First-principles data

According to r2SCAN, B substituting for C (site 1 of 4) in Ge7Si5C4 in P1 (1 in 8) has a density of states within about 0.4 eV of the Fermi level of 0.093 states/eV per atom.

According to HSE06, a neutral vacancy on the nitrogen sublattice in rhombohedral ZrNb5N6 in R32, No. 155 (48-atom cell) has a density of states within about 0.4 eV of the Fermi level of 0.238 states/eV per atom.

At the rev-vdW-DF2 level, hexagonal TiS in P-6m2, No. 187 shows a density of states within about 0.4 eV of the Fermi level of 0.352 states/eV per atom.

At the optPBE-vdW level, a neutral Ba-on-In antisite in BaInO3 in Pm-3m (35-atom cell) shows a density of states within about 0.4 eV of the Fermi level of 0.660 states/eV per atom.

At the HSE06 level, monoclinic Ca3Pd2Au7 in C2/m, No. 12 shows a density of states within about 0.4 eV of the Fermi level of 0.296 states/eV per atom.

At the HSE06 level, a substitutional magnesium impurity at the titanium site in tetragonal ScHf2Zr4Ti in P4/mmm, No. 123 (1 in 4) shows a density of states within about 0.4 eV of the Fermi level of 1.029 states/eV per atom.

According to HSE06, a substitutional copper impurity at the silicon site in Cr3Si-type Mo3Si (1 in 8) has a density of states within about 0.4 eV of the Fermi level of 0.375 states/eV per atom.

At the r2SCAN level, a substitutional fluorine impurity at the oxygen site (site 2 of 3) in monoclinic Ru2O5 in C2/c, No. 15 (1 in 20) shows a density of states within about 0.4 eV of the Fermi level of 0.614 states/eV per atom.

At the HSE06 level, a neutral vacancy on the nitrogen sublattice (site 4 of 4) in triclinic Zr4VCN4 in P1, No. 1 (30-atom cell) shows a density of states within about 0.4 eV of the Fermi level of 0.327 states/eV per atom.

According to HSE06, cubic CaLaPdCu in F-43m, No. 216 has a density of states within about 0.4 eV of the Fermi level of 0.528 states/eV per atom.

According to r2SCAN+D3(BJ), neutral hydrogen at an interstitial site in tetragonal ZrPd5Ag2 in I4/mmm, No. 139 (32-atom cell) has a density of states within about 0.4 eV of the Fermi level of 0.325 states/eV per atom.

At the PBEsol level, a neutral vacancy on the indium sublattice in tetragonal Ru2InSn in P4/mmm, No. 123 (32-atom cell) (remark: doubtful) shows a density of states within about 0.4 eV of the Fermi level of 0.863 states/eV per atom.

At the HSE06 level, orthorhombic Ta3NbPt12 in Fmm2, No. 42 shows a density of states within about 0.4 eV of the Fermi level of 0.396 states/eV per atom.

According to TASK, a neutral vacancy on the palladium sublattice in trigonal La2Pt3PdSn2 in P3m1, No. 156 (32-atom cell) has a density of states within about 0.4 eV of the Fermi level of 0.529 states/eV per atom.

According to r2SCAN+SOC, a substitutional silver impurity at the gold site in cubic LaAuCu4 in F-43m, No. 216 (1 in 4) has a density of states within about 0.4 eV of the Fermi level of 0.445 states/eV per atom.

At the PBEsol level, a substitutional aluminum impurity at the zinc site (site 2 of 2) in orthorhombic Hf2Zn3Ga in Fmmm, No. 69 (1 in 18) shows a density of states within about 0.4 eV of the Fermi level of 0.416 states/eV per atom.

According to r2SCAN, alpha-YC2 has a density of states within about 0.4 eV of the Fermi level of 0.250 states/eV per atom.

At the r2SCAN+rVV10 level, a neutral Mo vacancy in W3Mo2GeSi9 in Fmm2 (45-atom cell) shows a density of states within about 0.4 eV of the Fermi level of 0.126 states/eV per atom.

According to PBEsol, monoclinic Si8Ge3C3Sn2 in Pm, No. 6 has a density of states within about 0.4 eV of the Fermi level of 0.149 states/eV per atom and an energy of mixing from Si4C3Sn and Si4Ge3Sn in the R3m structure of 160.2 meV/atom.

According to r2SCAN+SOC, a substitutional tungsten impurity at the tantalum site in tetragonal Ta2VRh in P4_2/mmc, No. 131 (1 in 16) has a density of states within about 0.4 eV of the Fermi level of 0.839 states/eV per atom.

According to PBEsol, a substitutional aluminum impurity at the iron site in cubic V3Fe in Pm-3n, No. 223 (1 in 8) has a density of states within about 0.4 eV of the Fermi level of 0.890 states/eV per atom.

At the r2SCAN+D3(BJ)-ATM+SOC level, Ta in Im-3m shows a density of states within about 0.4 eV of the Fermi level of 1.310 states/eV per atom.

At the LDA level, Nb7Au in P4/mmm shows a density of states within about 0.4 eV of the Fermi level of 0.913 states/eV per atom.

At the r2SCAN+rVV10 level, a substitutional nickel impurity at the copper site (site 2 of 4) in trigonal SrCa3Cu4 in P3m1, No. 156 (1 in 16) shows a density of states within about 0.4 eV of the Fermi level of 0.586 states/eV per atom.